* aniline adsorbed on bare Ge(100), with buckled dimers (p(2×2)), coverage 0.78 per nm², intact: r²SCAN+rVV10 deformation energy of the surface 0.28 eV, E(adsorbate in adsorbed geometry) − E(relaxed free adsorbate) 0.06 eV, ΔE_int of the deformed adsorbate and slab -1.67 eV, E_ads,nl (nonlocal dispersion part of the adsorption energy) -0.44 eV
* VOCl3 on unpassivated, bare Cu(111), intact molecule, surface coverage 1.14 nm^-2: r²SCAN+rVV10 deformation energy of the surface 0.09 eV, E(adsorbate in adsorbed geometry) − E(relaxed free adsorbate) 2.41 eV, ΔE_int of the deformed adsorbate and slab -4.35 eV, E_ads,nl (nonlocal dispersion part of the adsorption energy) -0.57 eV, adsorption-induced change in zero-point energy -0.02 eV, highest harmonic wavenumber of the adsorbate 922 cm-1
* BH3 on NH-terminated TiN(111), with 1 ML NH in the next-layer N sites, intact molecule, surface coverage 1.08 nm^-2: r²SCAN+rVV10 (remark: an idealized termination; a bond of the surface opens) deformation energy of the surface 1.00 eV, E(adsorbate in adsorbed geometry) − E(relaxed free adsorbate) 1.15 eV, ΔE_int of the deformed adsorbate and slab -3.50 eV, E_ads,nl (nonlocal dispersion part of the adsorption energy) -0.18 eV, adsorption-induced change in zero-point energy 0.11 eV, highest harmonic wavenumber of the adsorbate 2297 cm-1
* EtOH adsorbed on fluorinated monoclinic HfO2(-111), with 18.3 F per nm², intact molecule, surface coverage 0.76 nm^-2: r²SCAN+rVV10 (remark: the surface is metastable, as it has a lower form; a bond of the surface opens) deformation energy of the surface 0.69 eV, E(adsorbate in adsorbed geometry) − E(relaxed free adsorbate) 0.08 eV, ΔE_int of the deformed adsorbate and slab -2.22 eV, E_ads,nl (nonlocal dispersion part of the adsorption energy) -0.31 eV
* atomic F on unsupported 1L MoS2, 0.72 adsorbates per nm²: r²SCAN+rVV10 deformation energy of the surface 0.02 eV, ΔE_int of the deformed adsorbate and slab -1.41 eV, E_ads,nl (nonlocal dispersion part of the adsorption energy) -0.07 eV, adsorption-induced change in zero-point energy 0.03 eV, highest harmonic wavenumber of the adsorbate 403 cm-1
* HCl adsorbed on silicon (100)-(2×1) terminated with one Cl per dimer atom, intact molecule, surface coverage 0.85 nm^-2: r²SCAN+rVV10 deformation energy of the surface 0.00 eV, E(adsorbate in adsorbed geometry) − E(relaxed free adsorbate) 0.00 eV, ΔE_int of the deformed adsorbate and slab -0.16 eV, E_ads,nl (nonlocal dispersion part of the adsorption energy) -0.08 eV, adsorption-induced change in zero-point energy 0.02 eV, highest harmonic wavenumber of the adsorbate 2929 cm-1
* (benzene)(1,3-cyclohexadiene)ruthenium adsorbed on β-Si3N4(0001) with 6.0 F and 6.0 NH per nm², intact molecule, surface coverage 0.67 nm^-2: r²SCAN+rVV10 deformation energy of the surface 0.02 eV, E(adsorbate in adsorbed geometry) − E(relaxed free adsorbate) 0.01 eV, ΔE_int of the deformed adsorbate and slab -0.72 eV, E_ads,nl (nonlocal dispersion part of the adsorption energy) -0.51 eV
* NH2 adsorbed on amorphous Si2N2O with 1.7 NH2, 3.4 OH and 3.4 NH per nm², intact molecule, surface coverage 0.85 nm^-2: r²SCAN+rVV10 (remark: one small patch, and a learned potential made the glass; the surface is metastable, as it has a lower form; a bond of the surface opens) deformation energy of the surface 4.27 eV, E(adsorbate in adsorbed geometry) − E(relaxed free adsorbate) 0.06 eV, ΔE_int of the deformed adsorbate and slab -5.81 eV, E_ads,nl (nonlocal dispersion part of the adsorption energy) -0.13 eV, adsorption-induced change in zero-point energy 0.20 eV, highest harmonic wavenumber of the adsorbate 3641 cm-1